DFT results

Tl$_2$MgSr [Fm-3m]; r²SCAN; crystal density: 7.63 g/cm^3; E$_{coh}$: 2.24 eV atom⁻¹; D(E$_F$): 0.262 per eV per atom
Al$_3$Rh$_4$Mg [I4/mmm]; r²SCAN; formation energy per atom: -1.06 eV atom⁻¹